Simulation summary

* P4/nmm PrOBr(001) on Fm-3m BaSe(100): r2SCAN+rVV10 W_sep 0.23 J/m2, shortest interfacial contact distance 3.64 Å, interfacial dipole shift -0.11 eV
* Pb(001) in contact with C(110) (diamond type): r2SCAN+rVV10 (remark: this method failed its lab check) W_sep 1.70 J/m2, adhesion work (no more than twice the surface energy of the metal) 0.93 J/m2, contact angle (CA) 0 °; vs expt.: Pb on C (graphite): work of adhesion = 0.075 J/m² (liquid metal, contact angle)
* Pd2Si–AlP(110) interface: r2SCAN with HSE06 band edges (remark: this method failed a lab check: a barrier's change between two contacts on one III–V crystal; this method failed a lab check: a barrier's change between two nitrides or other such compounds on Si or Ge) n-type Schottky barrier height 0.89 eV, p-type Schottky barrier height 1.36 eV
* WSi2 on H-terminated diamond(110): r2SCAN with HSE06 band edges (remark: this method failed its lab check) n-type Schottky barrier height 4.91 eV, p-type Schottky barrier height 0.39 eV
* CuGaS2(110) grown on AlP(110): r2SCAN+rVV10 (remark: this method missed its lab check) conduction band offset of the film with respect to the substrate 0.03 eV
* Cu2ZnSiTe4(001) covered by MgSiAs2(001): r2SCAN+rVV10 W_sep 0.83 J/m2, shortest interfacial contact distance 2.31 Å, interfacial dipole shift 1.25 eV
* NiSb2(010) covered by Nb3Si2(100): r2SCAN+rVV10 W_sep 2.45 J/m2, shortest interfacial contact distance 2.58 Å, contact potential difference Φ(film) − Φ(substrate) -1.28 eV
* interface of Zn0.1875Cd0.8125S with Al0.5625Ga0.4375As0.75P0.25 (substrate: Ge(110)): HSE06+SOC valence band offset of the first layer with respect to the second layer -1.100 eV, calculated bandgap of the first layer 2.228 eV, calculated bandgap of the second layer 1.965 eV
* Rh(111) in contact with rhombohedral trifluoride-structured AlF3(11−20): r2SCAN+rVV10 with HSE06 band edges n-type Schottky barrier height 2.07 eV
* Re–ZnS(110) interface: r2SCAN with HSE06 band edges (remark: this method failed a lab check: a barrier's change between two contacts on one III–V crystal; this method failed a lab check: a barrier's change between two nitrides or other such compounds on Si or Ge) n-type Schottky barrier height 1.29 eV, p-type Schottky barrier height 2.07 eV
* Sn(100) in contact with B-terminated aluminium diboride-structured TaB2(0001): r2SCAN+rVV10 W_sep 1.49 J/m2, contact angle (CA) 0 °, interfacial distance 2.42 Å
* PtAl2–O-terminated diamond(110) interface: r2SCAN with HSE06 band edges (remark: this method failed its lab check) n-type Schottky barrier height 3.72 eV, p-type Schottky barrier height 1.58 eV
* Pd3P2S8(0001) covered by body-centered cubic W(111): r2SCAN+rVV10 shortest interfacial contact distance 2.34 Å, interfacial dipole shift -1.40 eV
* SrSnO3(010) covered by orthorhombic perovskite BaTiO3(100): r2SCAN+rVV10 W_sep 2.97 J/m2, shortest interfacial contact distance 1.92 Å, interfacial dipole shift 2.55 eV
* monolayer WSi2N4 on NbSe2: r2SCAN+rVV10 unrelaxed W_sep 0.309 J/m2, interlayer distance 3.362 Å, contact work function 5.788 eV, vacuum-level shift ΔE_vac upon sheet adsorption -0.601 eV
* Bi(0001) on NiGe(011) (MnP structure): r2SCAN+rVV10 W_sep 1.01 J/m2, adhesion work (no more than twice the surface energy of the metal) 0.62 J/m2, contact angle (CA) 0 °, interfacial distance 1.56 Å
* P-3c1 Mg4Nb2O9(0001) on P42/nmc ZrO2(001): r2SCAN+rVV10 W_sep 1.14 J/m2, shortest interfacial contact distance 1.93 Å, interfacial dipole shift -1.77 eV
* cubic La2O3(110) grown on Si(110): r2SCAN+rVV10 with HSE06 band edges valence band offset of the film with respect to the substrate -3.20 eV, conduction band offset of the film with respect to the substrate 0.60 eV; vs expt.: the interface of Si with La2O3: valence band offset = 3 eV (Si's edge is the higher, film, XPS), conduction band offset = 2.3 eV (in size, film, XPS)
* CaF2(110) covered by TbHg(110): r2SCAN+rVV10 shortest interfacial contact distance 2.43 Å, interfacial dipole shift 2.79 eV
* interface of Si0.46875Ge0.53125 with Si0.90625Sn0.09375 (substrate: Si0.5Ge0.5(110)): HSE06+SOC conduction band offset of the second layer with respect to the first layer -0.254 eV, valence band offset of the first layer with respect to the second layer 0.147 eV, calculated bandgap of the first layer 0.970 eV, calculated bandgap of the second layer 0.863 eV
* Cu as an interstitial at the interface of Si on Si0.75Ge0.25(001), 0.83×10¹⁴ per cm²: r2SCAN (remark: the alloy is an ordered stand-in) E(solute at interface) − E(solute in bulk Si0.75Ge0.25) -0.08 eV, impurity energy at the interface relative to the Si interior -0.01 eV
* Fd-3m Gd2Sn2O7(110) on P21/m HfS3(001): r2SCAN+rVV10 W_sep 0.34 J/m2, shortest interfacial contact distance 2.87 Å, interfacial dipole shift 0.39 eV
* Pt(001) on BaO-ended BaTiO3(001) (cubic perovskite structure): r2SCAN+rVV10 (remark: the interface didn't stay intact) interfacial distance 2.32 Å
* F-43m BeS(110) on P21/m HfS3(001): r2SCAN+rVV10 with HSE06 band edges valence band offset of the film with respect to the substrate -0.14 eV, conduction band offset of the film with respect to the substrate 2.00 eV